Compound  Space group  System  Method  Remark  Formation energy [eV]
trigonal Ga₂Al₂TeSe₃  P3m1  neutral Al vacancy (site 2 of 4), pure-element reservoirs, 48-atom supercell  vdW-DF2  doubtful: it includes the strain energy of another functional's geometry  2.83
monoclinic Ga₃AlN₃As  Cm  neutral N-on-As antisite, pure-element reservoirs, 32-atom supercell  r²SCAN  -  -2.24